First-principles data

CaAg2Bi2 (space group Cmcm), neutral Ca vacancy defect (VCa), Ca-rich chemical potentials by r2SCAN → formation energy 2.9 eV
Cd2V2O7(111) surface (space group Fd-3m) by r2SCAN → surface energy 0.7 J/m²
Pt15VSe16 (space group Fmm2) by r2SCAN → bulk modulus 103 GPa
NiSnCl6 (space group P-31c) by r2SCAN+rVV10 → density 3.41 g/cm³, energy above competing phases -34 meV/atom, cohesive energy 3.23 eV/atom
TaRh6In5 (space group Cmmm) by r2SCAN → root-mean-square Fermi velocity 5.27 10⁵ m/s, plasma frequency along a 3.19 eV, plasma frequency along b 2.42 eV, plasma frequency along c 5.33 eV
GdPd5(111) surface (space group Cmmm) by r2SCAN → surface energy 1.5 J/m²
ScAlO3 perovskite (space group Pnma) by r2SCAN → shear modulus 132 GPa, Young's modulus 331 GPa; vs observed: shear modulus 140 GPa (perovskite, isotropic aggregate value)
BaTe2F10(31-1) surface (space group C2/c) by r2SCAN+rVV10 → surface energy 0.3 J/m²
CaAgSb (space group Pnma) by r2SCAN → formation energy -0.8 eV per atom
ScRh3B (space group Pm-3m) by r2SCAN → density 8.84 g/cm³, energy above competing phases -30 meV/atom, cohesive energy 6.11 eV/atom, states at Fermi level 0.68 per eV per atom
tetragonal In2S3, Ca dopant on an In site (CaIn) by r2SCAN, against HSE06's band edges → defect's donor level, below the conduction-band bottom 1.10 eV, defect's acceptor level, above the valence-band top 0.77 eV, defect's deepest level, from the nearer band edge 0.77 eV
spinel Mg2GeO4, Mg vacancy defect (VMg) by the study of a defect (r2SCAN, against HSE06's band edges, with one trapped carrier's self-interaction removed) → defect's formation energy in mid-gap, under the growth that favours it 2.86 eV